Simulation summary

Formula & Space group & Case & Method & Remark & Result \\
\hline
reaction Ni(dmap)* + H* → Ni* + Hdmap* on Al-terminated Ni2Al3(10-11) & - & Hdmap: 1-dimethylamino-2-propanol, dmap: 1-dimethylamino-2-propoxide & RPBE//rev-vdW-DF2 & this method puts whole depositions too far uphill & reaction energy at infinite separation of the adsorbed species 1.87 eV \\
Mn_B defect in a freestanding h-BN monolayer & - & - & HSE06 & depends on the cell's size; a hybrid suits the metal reservoir poorly; a lower bound, as the guest's own compounds aren't counted; not checked against measurements & formation enthalpy of the neutral defect, ΔH$_{f}$(q = 0), B-rich, Mn chemical potential set by α-Mn 5.32 eV; formation enthalpy of the neutral defect, ΔH$_{f}$(q = 0), N-rich, Mn chemical potential set by α-Mn 2.65 eV \\
C out-diffusion at the Mo(111) surface & - & C areal density 1.9 nm⁻², from the energetically preferred site 2.15–4.3 Å below the surface to that in the top 2.15 Å & r2SCAN+rVV10 on rescaled rev-vdW-DF2 geometries & the same calculation in rev-vdW-DF2 missed its lab check & overall barrier height excluding zero-point energy 1.73 eV \\
additional N atom in a-Ti$_{35}$Si$_{22}$N$_{43}$ & - & neglecting quantum-mechanical tunneling, mean for the set of cells & RPBE + harmonic transition-state theory on rescaled r2SCAN geometries and vibrations & not checked against measurements; a most stable site has a host atom moved to another place, and a lower one may have been missed; exchange with the host's own atoms wasn't searched, and may be easier; for H in metallic glasses such barriers are mostly above the measured ones; a learned potential made the glass; may be off by several orders of magnitude & log₁₀ D (D in m²/s) at 25 °C -44.3; log₁₀ D (D in m²/s) at 100 °C -36.7; log₁₀ D (D in m²/s) at 400 °C -23.2 \\
tetragonal (P42/nmc) Hf0.5Zr0.5O2 with La on 6.25% of the cation sites and P on 6.25% of the cation sites & - & stress-free, one quasi-random Hf14Zr14La2P2O64 cell & HSE06 on r2SCAN+rVV10 geometries & the same calculation in r2SCAN+rVV10 missed its lab check; the polar phase is strongly distorted; a more distorted form of the stress-free polar phase is lower; the tetragonal cell is distorted, and is tetragonal only on average & total energy relative to the ferroelectric orthorhombic phase (Pca21) -122.8 meV per formula unit \\
H-covered Si(001)-2×1, strained by −1.5% in its plane & - & reaction H* + H* → H2(g) (recombinative desorption; both atoms leave one Si atom) with both atoms from the first of two neighbouring top atoms that aren't dimerised (SiH-H and SiH-H), 2.29 nm² surface cell & r2SCAN+rVV10 & this method missed its lab check on barriers; a higher saddle may lie on the way; includes a rearrangement after desorption & energetic span δE, max(E$_{j}$ − E$_{i}$) with state j after state i, desorption included 1.94 eV \\
cubic aluminum arsenide & F$\bar{4}$3m & Mg substituting for Al at the As core of a 90° Shockley partial, Burgers vector 1/6⟨112⟩, line along ⟨110⟩, glide plane (111), core structure: glide set, with the double-period reconstruction, one defect per 16.1 Å of line & HSE06 on r2SCAN geometries & the same calculation in r2SCAN missed its lab check in Si; includes the potential of a charged line, which depends on the cell & binding energy to the dislocation (positive = attractive) at a Fermi level 0.77 eV above the VBM 0.83 eV; binding energy to the dislocation (positive = attractive) at a Fermi level 1.45 eV above the VBM 0.83 eV \\
N vacancy close to the SiO$_{2}$/GaN interface for the two polar orientations of GaN & - & 0.7 Å into the GaN from interface 2, the N face, (000-1), of GaN against SiO2, total charge +1, reaction: among the atoms of the N vacancy + H2, a step that breaks Ga-H and Si-H and forms Ga-H and Si-H & r2SCAN & one path at one site in one model; the products have a lower arrangement; not checked against measurements & ΔE = E$_{final}$ − E$_{initial}$ 0.46 eV \\
wurtzite gallium nitride & - & pair made of a boron dopant on a gallium site and a manganese dopant on a gallium site, charge -1, spin 5/2, about C1 symmetry, nucleus: Ga with 4 N at 1.90 to 1.96 Å, 3.24 Å from the atom with the most spin & DD-PBE0 on HSE06 geometries & the isotropic part lacks core polarization & Fermi contact term for ⁶⁹Ga 9.96 MHz; dipolar hyperfine coupling T(⁶⁹Ga) (A∥ = A$_{iso}$ + 2T) 0.58 MHz \\
4H-SiC & P63mc & Au on Si's site, 4H polytype, charge -1, spin 1, on the hexagonal site of Si, about Cs symmetry, nucleus: Si with 4 C at 1.82 to 1.89 Å, 3.16 Å from the atom with the most spin & HSE06 & the ground state is unsure; the isotropic part lacks core polarization & eigenvalue of A(²⁹Si) closest to zero 7.26 MHz; ²⁹Si hyperfine parameter A$_{2}$ (principal values ordered by magnitude) 7.63 MHz; largest-magnitude principal value of the ²⁹Si hyperfine tensor 8.12 MHz \\
perovskite SrZrO3 with 1 Bi for Sr and 1 Na for Sr in 8 formula units & - & lowest arrangement found, stress-free, space group P1, pseudocubic axes a ≤ b ≤ c & PBEsol & the same calculation in PBEsol on the r2SCAN+rVV10 structure missed its lab check; functionals give different space groups & a-axis high-frequency permittivity ε$_{∞}$ 4.89; ε$_{∞}$ (E ∥ b) 4.84; optical-frequency dielectric constant for E ∥ c 4.82 \\
cubic trimolybdenum silicide & Pm$\bar{3}$n & Fe impurity, Δμ$_{i}$ ≤ 0 and vacancy E$_{f}$ ≥ 0 as the only bounds on the rich limits, no limits from other compounds & PBEsol on r2SCAN geometries & not checked against measurements & equilibrium E$_{a}$ for interstitial diffusion from the ground-state site, Mo-rich 5.31 eV; equilibrium E$_{a}$ for interstitial diffusion from the ground-state site, Si-rich 5.20 eV \\
(100) LiF surface & - & ligand transfer F* + SOCl2 → Cl* + SOFCl, which hands Cl to a top Li atom (originally bonded to 5 F), 1.18 nm² surface cell & HSE06-D3(BJ)//r2SCAN+rVV10 & r2SCAN+rVV10 missed its lab check on barriers; a lower path may exist & intrinsic barrier from the adsorbed state 1.19 eV; energy of the transition state relative to the isolated reactants 0.62 eV; reverse activation energy from the adsorbed products 1.05 eV; highest overall barrier between any state and a later state, with the desorption step counted 1.19 eV \\
parallel bilayer GaS with AbbA BccB stacking & - & with +2% biaxial strain applied, stacking notation starts at the bottom, capitals mark anions & rev-vdW-DF2 & not checked against measurements & vertical distance between the nearest atomic planes of adjacent layers 3.097 Å; ΔV (top vacuum − bottom vacuum) -11.0 mV; rigid-layer shear mode frequency 16.8 1/cm; ω$_{LBM}$ (rigid layers) 30.3 1/cm; average electrostatic potential at the top-layer atoms relative to the bottom-layer atoms -11.1 mV \\
the first transition state in the aqueous cleavage of the Zr-O bond of Zr(OH)3-OZr(OH)3 (a cluster model of ZrO2) by F⁻ & - & 1 further explicit water, etchant at 1 mol/L, a path on which the metal first binds the new group; at this point: Zr-F forms & B3LYP-D4/C-PCM & - & interatomic distance r(Zr-O) for the bond to the departing group 1.963 Å; magnitude of the imaginary wavenumber 97 1/cm; forming Zr–F bond distance 3.094 Å; ∠(forming bond, bond to LG) 80 degrees \\
amorphous mixed oxide of indium, gallium and zinc in the atomic proportions 3:1:1 & - & H atom (neighbours In at 1.90 Å (which has 5 O), In at 2.00 Å (5 O); nearest O at 2.51 and 2.57 Å) at interstitial H (charge -1; as H on metal; nearest metals In at 1.9 Å, In at 2.0 Å, Zn at 2.7 Å, Ga at 2.9 Å and In at 3.4 Å) & LAK on r2SCAN geometries & such values missed their lab check, which had only other elements; a learned potential made the glass; usually not the lowest form at this charge & ²H C_Q 0.038 MHz; EFG tensor asymmetry 0.65 \\